Compound & Space group & Theory & Result \\
\hline
intermetallic LuPdSn & P$\bar{6}$2m & r2SCAN meta-GGA & electrons per atom (filled shells, Lu 5d) 2.1; band centre from the Fermi level (filled shells, Lu 5d) -2.71 eV; electrons per atom (filled shells, Lu 4f) 14; band centre from the Fermi level (filled shells, Lu 4f) -5.26 eV; electrons per atom (filled shells, Pd 4d) 9.3; band centre from the Fermi level (filled shells, Pd 4d) -3.66 eV \\
SrCaMgSbAs & Cmc21 & HSE06 hybrid DFT & theoretical band gap 1.21 eV \\